{"compound": "germanium (Ge)", "system": "In–Si defect pair (In_Ge–Si_Ge), at the measured lattice, charge -1, atom: Ge with 3 Ge at 2.43 Å and 1 In at 2.56 Å, 2.6 Å from the defect", "method": "PBEsol ΔSCF on r2SCAN geometries", "remark": "such values missed their lab check; one k-point can split like atoms by about 0.3 eV; less sure, as charge may have moved towards the hole", "core-level Ge 2p binding-energy shift (relative to the perfect crystal) [eV]": -0.55}
{"compound": "SiO2 on unstrained Si0.25Ge0.75(001)", "system": "Ge atom (bonded to 2 Si at 2.45 to 2.46 Å and 1 Ge at 2.54 Å; 0.0 Å from the defect's centre; 0.7 Å into the Si0.25Ge0.75 from the interface) at a Ge dangling bond (backed by two Si and one Ge) (charge -1; 0.7 Å into the Si0.25Ge0.75 from the interface) in a stack", "method": "HSE06 ΔSCF", "remark": "atoms' shifts narrowly missed their lab check; one small model of the interface; the alloy is an ordered stand-in", "core-level Ge 2p binding-energy shift (relative to the mean line inside the Si0.25Ge0.75 without the defect) [eV]": -1.18}
{"compound": "gallium nitride (GaN)", "system": "Ge–Sc defect pair (Ge_Ga–Sc_Ga), charge +1, atom: Ge with 4 N at 1.86 to 1.89 Å, part of the defect", "method": "r2SCAN ΔSCF", "remark": "such values missed their lab check", "core-level Ge 2p binding-energy shift (relative to Ge on Ga's site at charge +1) [eV]": -0.07, "initial-state part of the Ge 2p shift (relative to Ge on Ga's site at charge +1) [eV]": -0.07, "final-state (screening) part of the Ge 2p shift (relative to Ge on Ga's site at charge +1) [eV]": 0.00}
{"compound": "m-zirconia", "system": "Ge–Nb defect pair (Ge_Zr–Nb_Zr), charge +1, atom: Ge with 6 O at 1.86 to 2.15 Å, part of the defect", "method": "PBEsol ΔSCF on r2SCAN geometries", "remark": "such values missed their lab check", "core-level Ge 2p binding-energy shift (relative to Ge on Zr's site at charge 0) [eV]": 0.14}
{"compound": "α-alumina", "space_group": "#167", "system": "Ge–Ge defect pair (Ge_Al–Ge_Al), charge 0, atom: Ge with 6 O at 2.04 to 2.39 Å, part of the defect", "method": "r2SCAN ΔSCF", "remark": "such values missed their lab check", "core-level Ge 2p binding-energy shift (relative to Ge on Al's site at charge +1) [eV]": -2.49, "initial-state part of the Ge 2p shift (relative to Ge on Al's site at charge +1) [eV]": -2.39, "final-state (screening) part of the Ge 2p shift (relative to Ge on Al's site at charge +1) [eV]": -0.10}
{"compound": "hexagonal lanthanum oxide", "space_group": "#164", "system": "Ge–Y defect pair (Ge_La–Y_La), charge -3, atom: Ge with 2 O at 1.99 to 2.09 Å and 1 La at 3.17 Å, part of the defect", "method": "r2SCAN ΔSCF", "remark": "such values missed their lab check", "core-level Ge 2p binding-energy shift (relative to Ge on La's site at charge +1) [eV]": -2.89, "initial-state part of the Ge 2p shift (relative to Ge on La's site at charge +1) [eV]": -2.01, "final-state (screening) part of the Ge 2p shift (relative to Ge on La's site at charge +1) [eV]": -0.88}
{"compound": "fully strained Si0.5Ge0.5 on Si(001)", "system": "Ge atom (bonded to 3 Si at 2.41 to 2.56 Å; 2.1 Å from the defect's centre; 0.7 Å into the Si0.5Ge0.5 from the interface) at a Si vacancy (charge 0; 2.1 Å into the Si0.5Ge0.5 from the interface) in a stack", "method": "HSE06 ΔSCF", "remark": "atoms' shifts narrowly missed their lab check; one small model of the interface", "core-level Ge 2p binding-energy shift (relative to the same atom without the defect) [eV]": -0.10}
{"compound": "rutile germanium dioxide", "system": "Au-for-Ge substitution (Au_Ge), charge +1, atom: Ge with 6 O at 1.85 to 1.90 Å, 3.5 Å from the defect", "method": "HSE06 ΔSCF on r2SCAN geometries", "remark": "such values missed their lab check", "core-level Ge 2p binding-energy shift (relative to the perfect crystal) [eV]": 0.30}